Within r2SCAN, Pd6AlPb (Amm2) is found to have an average volume per atom of 15.7 Å³ per atom. Sr2Y2O4IBr (P4mm) was studied in r2SCAN, where its average volume per atom equals 22.0 Å³ per atom. Cu9In2Ge (P4/mmm) (+1% biaxial strain in the (110) plane) was studied in PBEsol, where its average volume per atom equals 13.3 Å³ per atom. VPd7 (I4/mmm) (+3% biaxial strain in the (110) plane) was studied in MEAM (force field), where its average volume per atom equals 15.1 Å³ per atom. Sr2SiCN4 (C2/m) was studied in PBEsol, where its average volume per atom equals 17.7 Å³ per atom. Within r2SCAN, MnCo (Pnma) is found to have an average volume per atom of 10.1 Å³ per atom. AgLi2IrH6 (P-3m1) was studied in PBEsol, where its average volume per atom equals 10.3 Å³ per atom. Within PET-OMat-S (machine-learned potential), ordered LuTe0.5S0.5 (R3m) is found to have an average volume per atom of 23.3 Å³ per atom.